DFT results

At the LDA level, a (100)-oriented ZnPt2MgSr surface (I-4m2) (d_slab = 8.3 Å) shows a theoretical bandgap energy of 0.00 eV.